[r2SCAN] SrMgAu2Ge2 [P-3m1, no. 164]: plasma frequency ωp = 4.53 eV, r.m.s. Fermi speed = 6.94 ×10⁵ m/s, product of resistivity and mean free path = 17.2 ×10⁻¹⁶ Ω m², minimum plasma frequency = 4.08 eV, ωp,max = 4.74 eV, ρ × λ (best axis) = 16.2 ×10⁻¹⁶ Ω m²